Calculated properties

compound	space group	theory	result
Sc₃Te	Cmcm	r²SCAN	B_0 70 GPa
Fr₄P₂S₆	C2/m	r2SCAN+rVV10	mean atoms-in-molecules (AIM) basin volume for Fr 44.1 Å^3; mean atoms-in-molecules (AIM) basin volume for P 11.4 Å^3; mean atoms-in-molecules (AIM) basin volume for S 35.7 Å^3